Computed values

Er4NiAs [P4/mcc]; DFT (PBE); formation energy -0.56 eV/atom
Fe3Pd [#164]; PET-OMat-S (machine-learned potential); formation energy 0.08 eV/atom
Hf4N7NbZr2 [#12]; MACE-MPA-0 (machine-learned potential); formation energy -1.70 eV/atom
CeTi2Sn2Sb [P4mm]; DFT (PBEsol) (remark: doubtful: it includes the strain energy of another functional's geometry); formation energy -0.24 eV/atom
HfMo2O8V [#115]; LAK (remark: doubtful: it includes the strain energy of another functional's geometry); formation energy -2.62 eV/atom
BaAl2PbO6 [P4/mmm]; DFT (PBE) (remark: doubtful: it includes the strain energy of another functional's geometry); formation energy -2.10 eV/atom
Ge2N8Si3Sn [#5]; revPBE+D3(BJ) (remark: doubtful: it includes the strain energy of another functional's geometry); formation energy -0.43 eV/atom
C5GePb6 [#25]; DFT (PBEsol); formation energy 1.30 eV/atom
Fe3Co2 [Fmmm]; DFT (PBEsol); formation energy 0.04 eV/atom
Ge3N8Sn3 [#6]; DFT (PBE); formation energy 0.22 eV/atom
SbSeTeTl [#25]; rVV10; formation energy -0.14 eV/atom
Hf2O8TiZr [#25]; DFT (PBEsol); formation energy -3.36 eV/atom